H-terminated Si(100)-(2×1) (one H per dimer atom), Mn atom (in C7H9Mn; bonded to 5 C, and to Si of the surface) of the adsorbed product of the step Si-H* + Mn(EtCp)2 → Si-Mn(EtCp)* + EtCpH, coverage 0.85 per nm²
functional: HSE06 ΔSCF on r2SCAN+rVV10 geometries
remark: its lab check passed, but had no case like this; its calibration, in a metal, may not carry over; the product may have lower forms; less sure, as electrons probably drifted into a level that the hole pulls down; about the mean of a spin-split line; less sure for a transition metal in a compound
Mn 2p3/2 BE (vs. E_vac of the adsorbate-free surface, one-point calibration to experiment): 645.63 eV